Calculated properties

* Sc8As3Te3Se (R-3m), neutral Te interstitial, 30-atom cell: SCAN+rVV10 density of states within about 0.4 eV of the Fermi level 0.475 states/eV per atom
* Ca2AgZn3Sn4 (C222), Pb substituting for Sn (site 2 of 3), 1 in 12: r2SCAN-L density of states within about 0.4 eV of the Fermi level 0.252 states/eV per atom
* trigonal Hf3Ta2NbC6 (P-3m1), neutral tantalum-on-hafnium antisite (site 2 of 2), 36-atom host supercell: r2SCAN+D3(BJ)+SOC density of states within about 0.4 eV of the Fermi level 0.268 states/eV per atom
* rhombohedral In3Se4 (R-3m), cobalt at the indium position (3-fold site), 1 in every 12 substituted: DFT-LDA density of states within about 0.4 eV of the Fermi level 0.300 states/eV per atom, spin polarisation near the Fermi level -33.76 %, net spin moment of the cell 2.562 μB, largest spin moment on one atom 2.062 μB
* VW8Mo4 (R-3m): r2SCAN meta-GGA density of states within about 0.4 eV of the Fermi level 0.443 states/eV per atom
* monoclinic Ag5Cu6Al (Cm), neutral interstitial hydrogen atom, 36-atom host supercell: r2SCAN+SOC density of states within about 0.4 eV of the Fermi level 0.256 states/eV per atom
* rhombohedral RhAgF6 (R-3), lithium at the silver position, 1 in every 4 substituted: HSE06 hybrid DFT density of states within about 0.4 eV of the Fermi level 0.094 states/eV per atom, spin polarisation near the Fermi level -92.78 %, net spin moment of the cell 8 μB, largest spin moment on one atom 1.080 μB
* hexagonal Zr3CN2 (P-6m2), molybdenum at the zirconium position (site 2 of 4), 5.56% Mo doping: r2SCAN meta-GGA density of states within about 0.4 eV of the Fermi level 0.248 states/eV per atom
* tetragonal ordered Mg0.5Zn0.5La2 (P4/mmm), tin at the magnesium position, 1 in every 4 substituted: MS0 density of states within about 0.4 eV of the Fermi level 1.187 states/eV per atom
* Sn5Te7 (P-3m1), Bi substituting for Sn (site 2 of 3), 1 in 15: SCAN+rVV10 density of states within about 0.4 eV of the Fermi level 0.484 states/eV per atom
* rhombohedral SbAgSe2 (R-3m): v2-sregTM density of states within about 0.4 eV of the Fermi level 0.126 states/eV per atom
* Pt3Al (Pm-3m): r2SCAN+SOC density of states within about 0.4 eV of the Fermi level 0.558 states/eV per atom